Simulation summary

crystal; space group; case; method; remark; result
wurtzite GaN; P63mc; Pd incorporated on the Ga sublattice (PdGa), total spin moment of 2 μB in the -1 charge state and 1 μB in the -2 charge state; HISS; -; "mass-weighted displacement ΔQ between the charge states (-1/-2) 1.33 amu^½ Å; largest displacement of an atom between the charge states (-1/-2) 0.14 Å"
bare Si(100) in the p(2×2) buckled-dimer reconstruction; -; "Cl atom (in ClMoO2; bonded to Mo) of the adsorbed product of the step MoO2Cl2 → MoO2Cl* + Cl*, coverage 0.85 × 10¹⁴ cm⁻²"; r2SCAN ΔSCF on r2SCAN+rVV10 geometries; "not checked against measurements; the product may have lower forms"; initial-state part of the Cl 2p3/2 shift (relative to Cl bonded to Mo in gaseous MoO2Cl2) -0.55 eV
gas-phase abstraction Ru(C2H5)Cp(CO)2 + NH2 → Ru(C2H4)Cp(CO)2 + NH3; -; -; PW6B95-D3(BJ)//ωB97X-D3(BJ); the same calculation in ωB97M-V missed its lab check on transition metals' reaction enthalpies; reaction enthalpy at 298 K -72.5 kJ/mol
clean (0001) facet of Ru; -; butanethiol adsorbed, 1.01 nm² surface unit cell; transition-state theory on r2SCAN+rVV10; -; "Arrhenius activation energy of molecular desorption (250 °C) 2.02 eV; log10 of the prefactor of molecular desorption in s⁻¹ (250 °C) 18.3; log10 of the rate constant of molecular desorption in s⁻¹ (150 °C) -5.8; log10 of the rate constant of molecular desorption in s⁻¹ (250 °C) -1.2; log10 of the rate constant of molecular desorption in s⁻¹ (350 °C) 1.9; log10 of the rate constant of molecular desorption in s⁻¹ (450 °C) 4.2"
(001)-(2×1) surface of Si with a Ge surface layer one atom thick, clean away from the reaction site; -; "reaction SiHCl* → SiH* + Cl* (decomposition of an adsorbed fragment; the group's Cl moves to a surface Ge atom that is three or more bonds from its site) bridging neighbouring atoms of two dimers in one row (Ge and Ge), surface cell area 2.36 nm²"; transition-state theory on r2SCAN+rVV10; "this method missed its lab check on barriers; a state with two lone dangling bonds may have a lower, spin-polarized form"; "log10 of the rate constant of crossing the barrier in s⁻¹ (from the start of the path, 400 °C) 5.4; log10 of the rate constant of crossing the barrier in s⁻¹ (from the start of the path, 600 °C) 7.2; log10 of the rate constant of crossing the barrier in s⁻¹ (from the start of the path, 800 °C) 8.2; log10 of the rate constant of crossing the barrier in s⁻¹ (from the start of the path, 1000 °C) 9.0"
Al4 C6 Zr3; R-3m; at the r2SCAN equilibrium geometry; PBEsol; -; "product ρλ of resistivity and mean free path (constant mean free path, along a) 23.9 ×10⁻¹⁶ Ω m²; product ρλ of resistivity and mean free path (constant mean free path, along c) 240 ×10⁻¹⁶ Ω m²; product ρλ of resistivity and mean free path (constant mean free path, from the conductivity's mean over directions) 34.1 ×10⁻¹⁶ Ω m²"
4H-SiC; -; Ba incorporated on the C sublattice (BaC), 2b site, CN = 4 (Si), d_avg = 1.88 Å; HSE06; -; "highest stable charge 5 e; lowest stable charge -2 e"
hydrogen interstitial (H_i) in a-In-Ga-Zn-O with In:Ga:Zn = 10:1:1; -; structure 7, 177 atoms per cell, EF = EC, μ = ½E(H2); HSE06; "a learned potential made the glass; the activation energy is too high, to judge by measurements"; lowest formation energy plus long-range migration barrier (charge +1) -0.14 eV
the gas-phase dissociation NiCl2(SMe2)⁺ → NiCl(SMe2)⁺ + Cl; -; -; ωB97M-V//ωB97X-D3(BJ); "not checked against measurements; a ground state's spin is unsure; spin-contaminated"; dissociation energy at 0 K 1.67 eV
layered hexagonal (held flat) AlN with Sc on 41.7% of the cation sites; -; clamped to the wurtzite phase's (0001) plane at +1% biaxial strain, one quasi-random Al28Sc20N48 cell; r2SCAN+rVV10; -; "volume per cation site 21.48 Å³; c/a ratio 1.330; mean in-plane stress (positive if tensile) -17.1 GPa"
beta-Si3N4; P63/m; Si on N's site next to Ti on Si's site, charge +3, Cs symmetry, local vibrational mode: the 2nd highest of 4, mostly of atoms other than the defect's Si, in a phonon gap; r2SCAN; its lab check passed, but had no case like this; isotope shift of the harmonic wavenumber (³⁰Si in place of ²⁸Si at the defect's Si) -0.7 cm-1
gas-phase dissociative ionization e⁻ + GeH2(NCMe) → GeH2⁺ (as loosely held pieces) + MeCN + 2 e⁻; -; NCMe: acetonitrile; PBE0-D3(BJ)//ωB97X-D3(BJ); not checked against measurements; thermochemical threshold energy at 0 K 9.56 eV
intermediate of the gas-phase ligand exchange Rh(MeCp)(chd) + AlH3 → RhH(chd) + AlH2(MeCp); -; "singlet, with both the old and the new bonds; chd: 1,3-cyclohexadiene"; ωB97X-D3(BJ); -; "entropy at 298 K and 1 bar relative to the separated reactants -160.5 J/(mol K); Rh-Al distance (additional bond between the two reactants) 2.38 Å; Rh-Al Mayer bond order (additional bond between the two reactants) 0.52; Rh-H distance (additional bond between the two reactants) 1.73 Å; Rh-H Mayer bond order (additional bond between the two reactants) 0.41; total Hirshfeld charge on the first reactant's atoms 0.05 e"
amorphous Al2O3 with 7.2 OH per nm²; -; "reaction [C6H6N]* + MoOF4 → F* + [C6H6N]MoOF3 at a full inhibitor layer of aniline (bound by aniline + OH* → C6H6N* + H2O; 4.5 per nm²), less one molecule per cell,, 1.11 nm² cell"; HSE06-D3(BJ)//r2SCAN+rVV10; "not checked against measurements; from a constrained structure, not a true saddle; its electronic state is in doubt; one patch of a glass that a learned potential made; the slab has a lower form"; activation barrier (from the adsorbed state) 1.03 eV
S_W defect in freestanding single-layer 2H-WS2 at +2% biaxial strain; -; -; rev-vdW-DF2; not checked against measurements; "formation energy when neutral (from α-S and bcc W) 5.38 eV; formation energy when neutral (W-rich) 6.61 eV; formation energy when neutral (S-rich) 2.93 eV"
single gas-phase pair of neutral Tc and Cs atoms; -; head-on approach along the lowest potential curve found, at the stated c.m. energy; scalar-relativistic PBE0; not checked against measurements; "distance of closest approach (at 1000 eV) 0.716 Å; distance of closest approach (at 3000 eV) 0.515 Å"
bare Mo(110); -; "C atom (in C3H9Si; bonded to 3 H and Si, and to Mo of the surface; one of 2 alike) of the adsorbed product of the step SiHMe3 → SiMe3* + H*, coverage 0.89 per nm²"; r2SCAN+rVV10; the product may have lower forms; "shortest bond length C-H 1.09 Å; longest bond length C-H 1.12 Å; bond length C-Si 1.92 Å; bond length C-Mo (to the surface) 2.65 Å; height above the adsorbate-free surface's top heavy atom 2.8 Å"
alpha-quartz SiO2; P3221; Au interstitial (Au_i), charge 0, spin 1/2, about C1 symmetry, nucleus: O with 2 Si at 1.61 to 1.71 Å, 2.51 Å from the atom with the most spin; HSE06; this charge is never the stable one; "principal ¹⁷O hyperfine value (smallest in size) -61.7 MHz; principal ¹⁷O hyperfine value (middle in size) -62.2 MHz; principal ¹⁷O hyperfine value (largest in size) -134 MHz; core-polarization part of the isotropic ¹⁷O hyperfine coupling 19.3 MHz"
N(CH3)2/γ-TiAl(110) (Al-terminated); -; 1.37 nm² surface supercell; rev-vdW-DF2; not checked against measurements; "mean formation energy per adsorbate (5.1 per nm², against CH4(g), NH3(g) and H2(g)) 1.26 eV; mean formation energy per adsorbate (5.8 per nm², against CH4(g), NH3(g) and H2(g)) 1.44 eV"
reaction of [MoCl(OH)3(H2O)2] with H⁺ and Cl⁻ in water to give [MoOCl2(H2O)3] and H2O; -; -; PBE0-D3(BJ)/SMD//B3LYP-D4 with no outer waters and a literature proton hydration energy; not checked against measurements, and ωB97M-V/SMD's mean absolute error on binding constants is 8.1 log units; log10 of the equilibrium constant at 25 °C 7.1
cleavage of fluorine from surface-bound CH3F, with CH3 and F both staying adsorbed, on CoSi2(111) terminated by silicon; -; -; harmonic transition-state theory on RPBE//rev-vdW-DF2; only an estimate, as no saddle converged; "log10 of the forward rate constant in s⁻¹ (200 °C) 7.9; log10 of the forward rate constant in s⁻¹ (300 °C) 8.8; log10 of the forward rate constant in s⁻¹ (400 °C) 9.4; log10 of the backward rate constant in s⁻¹ (300 °C, per site at unit coverages) -4.1; log10 of the reaction probability per collision from the gas (300 °C) -6.0"
HfO2 on GaN(0001); -; "Hf atom (bonded to 6 O at 2.00 to 2.20 Å; 1.9 Å into the amorphous HfO2 from the interface at the Ga face (0001) of GaN) in a stack"; r2SCAN ΔSCF on HSE06 geometries; "atoms' shifts narrowly missed their lab check; one small model of the interface; the frozen core made Hf's shifts 21% too large in test molecules"; core-level Hf 4f binding-energy shift (relative to the mean line inside the amorphous HfO2) -0.01 eV
zinc-blende GaP; F-43m; W on Ga's site, charge +1, 2 unpaired electrons, no free-carrier scattering, 1e20 defects/cm³; HSE06 (partly with r2SCAN force constants) + T-matrix and Boltzmann transport; "the same calculation in r2SCAN missed its lab check on dopants that give free carriers; the defect's scattering is probably a little low; leaves out scattering by the defect's spin or reorientation; from a small supercell, whose images affect the defect strongly"; "lattice thermal conductivity at 300 K (free paths limited by boundaries to 20 nm) 6.13 W/(m K); lattice thermal conductivity at 300 K (free paths limited by boundaries to 100 nm) 12.3 W/(m K); lattice thermal conductivity at 300 K (free paths limited by boundaries to 1000 nm) 21.7 W/(m K)"
gas-phase reaction Ni(C2H4)(CO)3 → Ni(C2H4)(CO)2 + CO; -; -; a collision-limit estimate on CCSD(T)//PBE0-D3(BJ); not checked against measurements; "log10 of an upper bound on the high-pressure rate constant in s⁻¹ (200 °C) 8.4; log10 of an upper bound on the high-pressure rate constant in s⁻¹ (300 °C) 9.9; log10 of an upper bound on the high-pressure rate constant in s⁻¹ (400 °C) 11.0"